DFT results

Task: estimate the DFT (r2SCAN) result for FeRh5Pt6 in Immm.
Answer: Vzz at the Fe nucleus 1.18 ×10²¹ V/m² and asymmetry parameter η of the Fe EFG tensor 0.28

Q: What does DFT (r2SCAN) give for Sc₃VC₄ in Immm, no. 71?
A: The Vzz at the V nucleus is -3.35 ×10²¹ V/m², the asymmetry parameter η of the V EFG tensor is 0.80, the V quadrupolar coupling constant CQ (absolute value) is 4.22 MHz, the highest-frequency V NQR line is 0.842 MHz, the Vzz at the C nucleus is 1.43 ×10²¹ V/m² and the asymmetry parameter η of the C EFG tensor is 0.08.

Q: What does DFT (r2SCAN) give for Hf₆CrGa₂ in P-62m, no. 189?
A: The Vzz at the Cr nucleus is 5.44 ×10²¹ V/m², the asymmetry parameter η of the Cr EFG tensor is 0.04, the Cr quadrupolar coupling constant CQ (absolute value) is 19.7 MHz, the highest-frequency Cr NQR line is 9.86 MHz, the Vzz at the Ga nucleus is 9.16 ×10²¹ V/m² and the asymmetry parameter η of the Ga EFG tensor is 0.03.

Q: What does DFT (r2SCAN) give for Zr₄AlC₂P in P-6m2, no. 187?
A: The Vzz at the P nucleus is -0.76 ×10²¹ V/m² and the asymmetry parameter η of the P EFG tensor is 0.00.